Simulation summary

Within DFT-r2SCAN, trigonal LiNi2Si2 (P-3m1, No. 164) is found to have a formation energy of -0.46 eV per atom.
Within DFT-r2SCAN, hexagonal Be2NbN3 (P61, No. 169) is found to have a magnetic moment of 0.00 μB per atom.
Within DFT-r2SCAN, tetragonal Ti2Ga2Al3Ge (P-4m2, No. 115) is found to have a theoretical band gap of 0.00 eV.
Within r²SCAN fit to orders, Monte Carlo, monoclinic ZnMnCrO4 (C2/c, No. 15) (transition: Néel) is found to have a Néel temperature by the fit to orders of 138 K.